Calculations on In<sub>4</sub>GaP<sub>4</sub>Sb (Imm2) with GFN1-xTB (tight binding) (remark: without LO-TO splitting) yield a highest phonon wavenumber at q = 0 (without LO–TO splitting) of 351 cm-1.
With r2SCAN0, we obtain for kesterite Cu<sub>2</sub>ZnSnSe<sub>4</sub> (I-4) (-3% [100] uniaxial strain) a computed bandgap of 1.55 eV. Experiment gives unstrained Cu2ZnSnSe4 (I-4) a band gap of 1.0 eV (direct).